Calculated properties

r2SCAN+rVV10 predicts that the reaction Hf(NMe2)4 → C8H23HfN4* + H* (by C-H scission; Hf(NMe2)4 = tetrakis(dimethylamido)hafnium) at a full inhibitor layer of 1,2-ethanedithiol (bound by ethanedithiol → C2H4* + 2 S* + H2; 2.0 per nm²) on clean W(110) surface (1.48 nm² cell) (remark: the inhibitors move aside, over an unknown barrier) has a Bader charge of the reacting W atom at the transition state of 0.24 e, a Bader charge of the reacting C atom at the transition state of 0.68 e and a Bader charge of the reacting H atom at the transition state of -0.33 e.